Simulation summary

crystal  symmetry  system  functional  magnetic moment [μB/atom]
NiPt  R-3m  (11-20)-oriented surface, thickness t = 9.4 Å  DFT-LDA  0.5
orthorhombic MnP  Pnma  (001)-oriented surface, thickness t = 5.8 Å  DFT-LDA  1.0